{"compound": "bare α-Al2O3(0001)", "system": "surface Al atom (bonded to H and 3 O; 0.5 Å above the adsorbate-free surface's top heavy atom) beside the adsorbed product of the step SiH3* → SiH2* + H* (earlier: SiH3(NiPr2) dissociates at its bond to NiPr2), coverage 0.73 per nm²", "method": "r²SCAN+rVV10", "remark": "the product may have lower forms", "r(Al-H) [angstrom]": 1.58, "distance from Al to its nearest bonded O neighbour [angstrom]": 1.75, "longest Al–O bond length [angstrom]": 1.85}